Simulation summary

Task: estimate the DFT-HSE06 result for interstitial Pd in As2Se3 [C2/m].
Answer: distance from the Pd atom to its nearest neighbour, As (charge +2) 2.42 Å and distance from the Pd atom to its nearest neighbour, As (charge 0) 2.41 Å